DFT results

Within rev-vdW-DF2, an ordered monolayer of C6H6O (R-OH → RO* + ½ H2, R = phenyl) on bare Al(111) (4.15 molecules per nm², 2 per cell) (remark: this kind of calculation missed its lab check) is found to have a monolayer thickness (from the uncoated surface's top atom to the molecules', not counting H) of 5.8 Å.

A pair made of a substitutional S atom and a substitutional Sn atom (S_{Ge}–Sn_{Ge}) in Ge (spin magnetic moments of 0 and 1 μB in charge states +2 and +1, respectively) was studied in HSE06, where its transition level above valence band (+2/+1) equals 0.33 eV and its transition level below conduction band (+2/+1) equals 0.47 eV.

H_i in a-In-Sn-Zn-O (In:Sn:Zn = 4:1:1) (sample-averaged) was studied in HSE06 (relaxed in HSE06) + transition-state theory with r²SCAN prefactors (remark: a learned potential made the glass; the activation energy is too high, to judge by measurements on In-Ga-Zn oxides), where its log10 of the defect's diffusivity in cm²/s (charge +1, at 100 °C) equals -17.5, its log10 of the defect's diffusivity in cm²/s (charge +1, at 200 °C) equals -14.0, its log10 of the defect's diffusivity in cm²/s (charge +1, at 300 °C) equals -11.8 and its log10 of the defect's diffusivity in cm²/s (charge +1, at 400 °C) equals -10.2.

InP (F-43m) with Ti on 3.12% of the In sites (6.1×10²⁰ cm⁻³) (periodic array of neutral dopants, at the undoped r2SCAN+rVV10 lattice, a competing form, site symmetry -43m) was studied in r2SCAN (remark: not checked against measurements), where its energy relative to the preferred form with site symmetry -42m equals 0.10 eV, its mean nearest-neighbor distance of Ti equals 2.450 Å, its displacement of Ti from the lattice site equals 0.00 Å and its magnetic moment per dopant equals 1 μB.

the reaction MoH2Cp2* → MoHCp2* + H* on Mo(321) precovered with 6.6 CO per nm² (A = 1.67 nm²) was studied in RPBE//rev-vdW-DF2, where its energy of the transition state relative to the gas-phase reactant equals -0.11 eV and its energy of the transition state less that on the clean surface, both relative to the gas equals 1.98 eV.

the aqueous conversion of [Zr(C6H10NO4)(OH)(H2O)2] (capped octahedral, singlet, ligand bound by 2 alcohol O, 1 amine N and 1 carboxyl O) to [Zr(C6H11NO4)(OH)2] (octahedral, singlet, ligand bound by 1 alcohol O, 1 alcohol OH, 1 amine N and 1 carboxyl O, protonated at coordinated alcohol O) (balanced by liquid water; ligand, in any protonation state: bicinate) was studied in PBE0-D3(BJ)/SMD//B3LYP-D4 with no outer waters (remark: not checked against measurements), where its standard Gibbs energy change at 25 °C equals -10.6 kJ/mol.

A surface W atom (bonded to 10 W, and to B of the adsorbate; level with the adsorbate-free surface's top heavy atom) beside the adsorbed product of the step BH3 → BH2* + H* on bare W(110) surface (adsorbate coverage of 0.88 per nm²) was studied in RPBE ΔSCF on r²SCAN+rVV10 geometries (remark: its lab check passed, but had no case like this; the product may have lower forms), where its core-level W 4f7/2 binding energy (from the Fermi level, calibrated to one measured line) equals 31.22 eV and its core-level W 4f7/2 binding-energy shift (relative to the substrate's own line) equals -0.17 eV.

A Co atom (bonded to N and 3 C) of intact adsorbed Co(CO)3(NO) on HfO₂(-111) (monoclinic, hydroxylated, 2.3 terminal OH nm⁻² + 2.3 bridging OH nm⁻²) (adsorbate coverage of 0.76 per nm²) was studied in r²SCAN ΔSCF on r²SCAN+rVV10 geometries (remark: its lab check passed, but had no case like this; its calibration, in a metal, may not carry over; a bond of the surface opens; less sure for a transition metal in a compound), where its core-level Co 2p3/2 binding energy (from the vacuum level of the adsorbate-free surface, calibrated to one measured line) equals 786.07 eV.

Within HSE06, Si on Hf's site near the interface of Hf0.5Zr0.5O2/SiO2 on Si(001) (0.9 Å into the amorphous Hf0.5Zr0.5O2 from interface 2, the first interface of SiO2 with Hf0.5Zr0.5O2, at a site bonded to 6 O) (remark: one site in one model; one charge is only metastable; the glass itself may hold the carrier; not converged with the cell's size; this method missed its lab check; includes rebonding) is found to have a vertical level above valence band of Si (charge -1 to 0) of 0.11 eV, a relaxation energy after the vertical transition (charge -1 to 0) of 1.99 eV and a mass-weighted displacement ΔQ between the charge states (0/-1) of 17.6 amu^½ Å.

Nb dissolved in hexagonal ZrB₂ in P6/mmm (chemical potentials bounded by the elemental phases or spontaneous vacancy formation, competing compounds not considered) was studied in r2SCAN (remark: not checked against measurements; may not be converged with the cell's size; this route is in doubt), where its equilibrium activation energy of diffusion as an interstitial, from its most stable site (Zr-rich) equals 13.77 eV and its equilibrium activation energy of diffusion as an interstitial, from its most stable site (B-rich) equals 16.97 eV.

Within PBEsol ΔSCF on r²SCAN+rVV10 geometries, a C atom (in C4H12N, which has no bond to the surface; bonded to 3 H and C; one of 2 alike) of reacted HNEt2 (turned into C4H12N (with H from the slab, with no bond to the surface)) on α-quartz SiO₂(0001) with a geminal silanol surface concentration of 9.7 × 10¹⁴ cm⁻² (adsorbate coverage of 0.70 per nm²) (remark: not checked against measurements; other products may be lower) is found to have a core-level C 1s binding-energy shift (relative to C bonded to 3 H and C in gaseous HNEt2) of 0.39 eV.

Within r²SCAN on HSE06 geometries, Li on Ga's site next to Mn on Ga's site in wurtzite GaN in P63mc (charge 0, spin 1, about Cs symmetry, nucleus: Ga with 4 N at 1.93 to 2.01 Å, 3.2 Å from the atom with the most spin, mean of 2 alike) is found to have a quadrupole coupling eQVzz/h of ⁶⁹Ga of 19.2 MHz and a net spin on the atom (in its Voronoi cell) of 0.009 electrons.

Ce:ZrO₂ in the antipolar Pbca phase, 12.5 cation% Ce (Zr₂₈Ce₄O₆₄ SQS supercell, one configuration, matched to the polar phase's (001) plane at -2% biaxial strain, own lowest-energy orientation) was studied in r²SCAN+rVV10 (remark: not checked against measurements), where its shortest edge of the pseudocubic cell equals 5.010 Å, its middle edge of the pseudocubic cell equals 5.200 Å and its longest edge of the pseudocubic cell equals 5.308 Å.

Cu on Mg's site in MgO in Fm-3m (charge 0, spin 1/2, about D4h symmetry, nucleus: Cu with 6 O at 2.03 to 2.16 Å, part of the defect and with the most spin) was studied in HSE06 (remark: transition-metal guests' couplings missed their lab check; much of the isotropic part may be the PAW potential's error; the orbital term is left out, and may be large), where its principal ⁶³Cu hyperfine value (smallest in size) equals 362 MHz, its principal ⁶³Cu hyperfine value (middle in size) equals -538 MHz, its principal ⁶³Cu hyperfine value (largest in size) equals -538 MHz and its core-polarization part of the isotropic ⁶³Cu hyperfine coupling equals -240 MHz.

Within r²SCAN + T-matrix and Boltzmann transport, a substitutional Sr atom (Sr_{Si}) in Si (q = +1, spin 1/2, with off-center relaxation of Sr, defects at 1×10²⁶ m⁻³, phonon-electron scattering omitted) (remark: this method missed its lab check on dopants that give free carriers; leaves out scattering by the defect's spin or reorientation; rough, as its spin state depends on the k-points; rough, as an atom is too loosely held to be harmonic) is found to have a lattice thermal conductivity at 300 K (free paths limited by boundaries to 20 nm) of 11.4 W/(m K), a lattice thermal conductivity at 300 K (free paths limited by boundaries to 100 nm) of 19.0 W/(m K) and a lattice thermal conductivity at 300 K (free paths limited by boundaries to 1000 nm) of 25.7 W/(m K).

A pair made of a substitutional Sr impurity at the Hf site and a substitutional Ti impurity at the Hf site (Sr_{Hf}–Ti_{Hf}) in ordered Hf₀.₅Zr₀.₅O₂ in Pc (ordered alloy, ground-state structure in each charge state) was studied in HSE06 (remark: not checked against measurements), where its lowest principal value of the elastic dipole (positive if it expands the crystal) (charge -2, Fermi level at the valence band top) equals 11.0 eV, its middle principal value of the elastic dipole (positive if it expands the crystal) (charge -2, Fermi level at the valence band top) equals 14.5 eV and its highest principal value of the elastic dipole (positive if it expands the crystal) (charge -2, Fermi level at the valence band top) equals 24.1 eV.

Within LDA, monoclinic (P21/c) HfO2 with Sn on 6.25% of the cation sites (clamped to the polar phase's (001) plane at 0% biaxial strain, in its own lowest orientation, one quasi-random Hf30Sn2O64 cell) (remark: not checked against measurements) is found to have an energy relative to the polar Pca21 film of -38.9 meV per formula unit.

Within HSE06, a pair made of a Si-on-N antisite and a Si-on-N antisite (Si_{N}–Si_{N}) in beta-Si₃N₄ (most stable configuration of each charge state) (remark: its two charges lie on unlike sites or axes; not checked against measurements) is found to have a transition level above the valence band top at a hydrostatic volume change of -1.5% (0/-2) of 4.803 eV, a transition level above the valence band top at a hydrostatic volume change of +1.5% (0/-2) of 5.052 eV, a transition level above the valence band top at -2% biaxial strain in the (001) plane (0/-2) of 4.206 eV, a transition level above the valence band top at +2% biaxial strain in the (001) plane (0/-2) of 5.623 eV, a transition level above the valence band top at -1% strain under uniaxial stress along [100] in the most favourable orientation (0/-2) of 4.678 eV and a transition level above the valence band top at +1% strain under uniaxial stress along [100] in the most favourable orientation (0/-2) of 4.917 eV.

Within LDA + Kubo-Greenwood on PBEsol geometries, a random distribution of Zn on the Rh sublattice of cubic Rh in Fm-3m (defect-to-lattice-site ratio 2.9:100, frozen ions, orientationally averaged) is found to have a residual resistivity of 9.1 μΩ cm and a residual resistivity per defect concentration of 3.2 μΩ cm per % of sites.

Within HSE06 on r²SCAN geometries, an O atom (bonded to 3 Zn; to 1 Ga and 3 Zn without the defect; 3.31 Å from the defect) at interstitial H (charge -1; as a hydroxyl; nearest metals Ga at 2.3 Å, Zn at 2.6 Å, In at 2.7 Å, Ga at 2.8 Å and In at 2.8 Å) in amorphous phase of In-Ga-Zn-O with 3:1:2 cation stoichiometry (remark: such values missed their lab check; a learned potential made the glass; it may ionize in a larger cell; metals trap two of the electrons, and in HSE06 such forms are almost never as stable as charge +1) is found to have a quadrupole coupling C_Q of ¹⁷O of -3.42 MHz.

An O atom (bonded to 3 Zr at 2.15 to 2.46 Å and 1 Pt at 2.16 Å; 2.2 Å into the amorphous ZrO2 from the electrode's outer plane) in a stack of amorphous ZrO₂ MIM capacitor with Pt(111) electrodes was studied in r²SCAN ΔSCF (remark: atoms' shifts narrowly missed their lab check; one small model of the interface; the shift's zero is unsure by a few tenths of an eV), where its core-level O 1s binding-energy shift (relative to the mean line 3 to 5.5 Å from the metal in the amorphous ZrO2) equals 0.36 eV.

an O vacancy near the interface of nitrided SiO2 on Si(001) (1.1 Å into the amorphous SiO2 from interface 1, at a site bonded to 2 Si) was studied in TASK (remark: one site in one model; one charge is only metastable; the same calculation in HSE06 missed its lab check), where its transition level above valence band of Si (+2/+1) equals -0.71 eV, its transition level above valence band of Si (+2/0) equals -1.84 eV and its transition level above valence band of Si (+1/0) equals -2.97 eV.

Within HSE06 on r²SCAN geometries, a Zn atom (neighbours O at 1.99, 2.00, 2.04, 2.13 and 2.25 Å; nearest metal Ga at 2.66 Å; 4.32 Å from the defect) at an O vacancy holding one H (charge 0; as H on metal; the missing O was bonded to 1 In, 2 Ga and 1 Zn; nearest metals Ga at 1.8 Å, Ga at 2.2 Å, In at 2.4 Å, Zn at 2.9 Å and Ga at 3.6 Å) in amorphous phase of In-Ga-Zn-O with 2:3:1 cation stoichiometry (remark: a learned potential made the glass; it may ionize in a larger cell; this form is never the stable one in HSE06) is found to have a net s spin on the atom (in its PAW sphere) of 0.018 electrons, a net p spin on the atom (in its PAW sphere) of 0.017 electrons and a net d spin on the atom (in its PAW sphere) of 0.016 electrons.

An In atom (with a share of the trapped electrons; neighbours O at 2.17, 2.19, 2.20 and 2.25 Å; nearest metal In at 2.94 Å; 1.91 Å from the defect) at an O vacancy holding one H (charge -1; as H on metal; the missing O was bonded to 2 In and 1 Ga; nearest metals In at 1.9 Å, In at 1.9 Å, Ga at 1.9 Å, In at 3.3 Å and Ga at 3.5 Å) in indium gallium oxide (amorphous, 1 In per 2 Ga) was studied in HSE06 ΔSCF on r²SCAN geometries (remark: not checked against measurements; a learned potential made the glass; metals trap two of the electrons, and in HSE06 such forms are almost never as stable as charge +1; without the cell's charged background, about 0.2 eV higher per unit of positive charge), where its core-level In 3d binding-energy shift (relative to its element's mean in the defect-free film) equals -0.32 eV.